Formula	Symmetry	System	Method	Remark	Highest-frequency Γ mode without LO–TO splitting [cm^-1]
ZrTi2NbN4	R3m	-	PET-OMAD-S (machine-learned potential)	without LO-TO splitting	593
Tl2PtBr5Cl	I4mm	-	r2SCAN	without LO-TO splitting	311
AgInSn	P63mc	-	PBEsol	without LO-TO splitting	138
Al4P3Sb	Amm2	-3.6% uniaxial strain parallel to [100]	PBEsol	without LO-TO splitting	433
LaMnSbO6	P312	-1% biaxial strain in the (10-10) plane	r2SCAN	without LO-TO splitting	700
SbRh3	Pm-3m	-	HSE06	without LO-TO splitting	244
CdV2O4	Fd-3m	-	PBEsol	not the ground state; without LO-TO splitting	638
LiRhS2	P-3m1	shear strain of +4.5% between the [0001] and [1-100] directions	PBEsol	without LO-TO splitting	347